First-principles data

[r²SCAN] Cs2Au5In8 (P-3m1): formation energy = -0.30 eV per atom
[r²SCAN] Ta3Mo3N4 (Amm2): formation energy = -0.87 eV per atom
[r²SCAN] FeCoB2 (I-4m2): formation energy = -0.27 eV per atom
[r²SCAN] KTaSb2O6 (Pmm2): formation energy = -2.12 eV per atom
[LAK] YCrO4 (I41/a): formation energy = -2.84 eV per atom
[r²SCAN] ZnSbAsO6 (P42nm): formation energy = -1.45 eV per atom
[r²SCAN+rVV10] Sn5PoTe4 (I4mm): formation energy = -0.25 eV per atom
[r²SCAN+rVV10] CaO2 (P3121): formation energy = -2.21 eV per atom; vs experimental value: CaO2 (I4/mmm): formation enthalpy -157.5 kcal/mol
[r²SCAN+rVV10] K3Bi2InS6 (R3m): formation energy = -0.92 eV per atom
[r²SCAN+U] CuSnF6 (P-1): formation energy = -2.41 eV per atom
[GGA-PBEsol] ScGeO (P4/nmm): formation energy = -2.17 eV per atom
[r²SCAN] Cu4SnAs4P6 (R3m): formation energy = -0.05 eV per atom
[r²SCAN] Na3Al2V3O12 (Ia-3d): formation energy = -2.72 eV per atom
[r²SCAN] Na7SrMgPd (P4mm): formation energy = -0.09 eV per atom
[r²SCAN] Cs2AlTe2I (I-4m2): formation energy = -1.20 eV per atom
[r²SCANh] NaZnSnSb (P212121): formation energy = -0.26 eV per atom